Within EAM (force field), Ta4AlW5 (P4/mmm, no. 123) ((100)-plane biaxial strain: +1.2%) is found to have an atomic volume of 17.0 Å³/atom.

RbZn4P3 (R-3m, no. 166) was studied in PBEsol, where its G_VRH equals 34.01 GPa, its VRH Young's modulus equals 84.85 GPa, its elastic stiffness constant C11 equals 126.6 GPa, its elastic stiffness constant C12 equals 41.61 GPa and its elastic stiffness constant C13 equals 23.22 GPa.